{"formula": "an extra Au atom in hydrogenated amorphous silicon carbonitride (SiCN:H) with 39% H", "case": "Fermi level at mid-gap", "xc": "PBEsol on r2SCAN geometries", "remark": "not checked against measurements; the glass is a bond-switching model; no lower charge was tried", "stable charge state q [e]": -1}
{"formula": "extra Ga atom in amorphous SiOₓ with x = 1.75", "case": "Fermi level in the centre of the gap", "xc": "PBEsol on r2SCAN geometries", "remark": "not checked against measurements; the glass is a bond-switching model", "stable charge state q [e]": 1}
{"formula": "amorphous In2O3 with one added Ca atom", "case": "Fermi level in the centre of the gap", "xc": "HSE06 on r2SCAN geometries", "remark": "not checked against measurements; a learned potential made the glass", "stable charge state q [e]": 2}
{"formula": "an extra Zn atom in amorphous La2Si2O7", "case": "Fermi level at mid-gap", "xc": "HSE06 on r2SCAN geometries", "remark": "not checked against measurements; a learned potential made the glass", "stable charge state q [e]": 2}
{"formula": "amorphous HfO2 with one added Ag atom", "case": "Fermi level in the centre of the gap", "xc": "DD-PBE0 on r2SCAN geometries", "remark": "not checked against measurements; a learned potential made the glass", "stable charge state q [e]": 1}
{"formula": "Si", "sg": "Fd-3m, #227", "case": "Ta on Si's site at the 90° Shockley partial, Burgers vector 1/6⟨112⟩, line along ⟨110⟩, glide plane (111), core structure: glide set, with the single-period reconstruction, one defect per 15.4 Å of line", "xc": "HSE06 on r2SCAN geometries", "remark": "not checked against measurements", "thermodynamically stable defect charge state at the core, midgap Fermi level [e]": 0.00, "ground-state charge of the defect in bulk material away from the dislocation, EF at the middle of the band gap [e]": 0.00, "+1/0 charge-state transition energy at the dislocation core, referenced to the bulk valence band edge [eV]": 0.32, "0/-1 charge-state transition energy at the dislocation core, referenced to the bulk valence band edge [eV]": 0.67, "ε(+1/0) − E_VBM in the bulk [eV]": 0.36, "ε(0/-1) − E_VBM in the bulk [eV]": 0.81}
{"formula": "amorphous GeSe with one added Li atom", "case": "Fermi level in the centre of the gap", "xc": "r²SCAN", "remark": "not checked against measurements; a learned potential made the glass", "stable charge state q [e]": 1}
{"formula": "GaN", "sg": "P63mc", "case": "Se on N's site at the threading mixed (a+c) dislocation, Burgers vector 1/3⟨11-23⟩, line along [0001], glide plane (1-100), lowest core structure found, one defect per 10.4 Å of line", "xc": "HSE06 on r2SCAN geometries", "remark": "not checked against measurements", "thermodynamically stable defect charge state at the core, midgap Fermi level [e]": 1, "ground-state charge of the defect in bulk material away from the dislocation, EF at the middle of the band gap [e]": 1, "+1/0 charge-state transition energy at the dislocation core, referenced to the bulk valence band edge [eV]": 1.69, "0/-1 charge-state transition energy at the dislocation core, referenced to the bulk valence band edge [eV]": 2.17}
{"formula": "CdTe", "sg": "F-43m", "case": "interstitial Ag at the Cd core of the 30° Shockley partial, Burgers vector 1/6⟨112⟩, line along ⟨110⟩, glide plane (111), core structure: glide set, unreconstructed, one defect per 18.5 Å of line", "xc": "HSE06 on r2SCAN geometries", "remark": "not checked against measurements", "thermodynamically stable defect charge state at the core, midgap Fermi level [e]": 1, "ground-state charge of the defect in bulk material away from the dislocation, EF at the middle of the band gap [e]": 1}
{"formula": "InP", "sg": "F-43m, #216", "case": "Si on P's site at the P core of the 30° Shockley partial, Burgers vector 1/6⟨112⟩, line along ⟨110⟩, glide plane (111), core structure: glide set, with its core atoms paired along the line, one defect per 16.7 Å of line", "xc": "HSE06 on r2SCAN geometries", "remark": "not checked against measurements", "thermodynamically stable defect charge state at the core, midgap Fermi level [e]": -1, "ground-state charge of the defect in bulk material away from the dislocation, EF at the middle of the band gap [e]": -1, "ε(0/-1) − E_VBM in the bulk [eV]": 0.14}
{"formula": "one extra Fe atom in organosilicate glass (SiCOH) with a 1:1 methyl:Si ratio", "case": "Fermi level in the centre of the gap", "xc": "PBEsol on r2SCAN geometries", "remark": "not checked against measurements; the glass is a bond-switching model; a higher charge may be more stable", "stable charge state q [e]": 1}
{"formula": "Ca interstitial in a-SiOCN with 11% H", "case": "Fermi level in the centre of the gap", "xc": "r²SCAN", "remark": "not checked against measurements; the glass is a bond-switching model; no lower charge was tried", "stable charge state q [e]": 0.00}
{"formula": "GaAs", "sg": "F-43m, #216", "case": "interstitial O at the As core of the Frank partial of vacancy type, b = 1/3⟨111⟩, line direction ⟨110⟩, stacking fault on (111), lowest-energy core structure found, one defect per 16.0 Å of dislocation line", "xc": "HSE06 on r2SCAN geometries", "remark": "not checked against measurements", "thermodynamically stable defect charge state at the core, midgap Fermi level [e]": 0.00, "ground-state charge of the defect in bulk material away from the dislocation, EF at the middle of the band gap [e]": 0.00, "+2/0 charge-state transition energy at the dislocation core, referenced to the bulk valence band edge [eV]": 0.44, "0/-2 charge-state transition energy at the dislocation core, referenced to the bulk valence band edge [eV]": 1.13, "ε(0/-2) − E_VBM in the bulk [eV]": 1.26}
{"formula": "an extra W atom in organosilicate glass (SiCOH) with two methyl groups to three Si", "case": "Fermi level at mid-gap", "xc": "HSE06 on r2SCAN geometries", "remark": "not checked against measurements; the glass is a bond-switching model; a higher charge may be more stable; no lower charge was tried", "stable charge state q [e]": 0.00}
{"formula": "amorphous Ta2O5 with one added Ag atom", "case": "Fermi level in the centre of the gap", "xc": "r2SCAN+rVV10 on r2SCAN geometries", "remark": "not checked against measurements; a learned potential made the glass", "stable charge state q [e]": 1}
{"formula": "an extra Co atom in amorphous La2Hf2O7", "case": "Fermi level at mid-gap", "xc": "PBEsol on r2SCAN geometries", "remark": "not checked against measurements; a learned potential made the glass", "stable charge state q [e]": 2}